When Cr3Si-type trimolybdenum silicide (sheared by +1.5% between the [110] and [001] axes) is calculated with DFT-LDA (remark: doubtful), the N(E) within ~0.2 eV of EF is 0.488 states/eV per atom.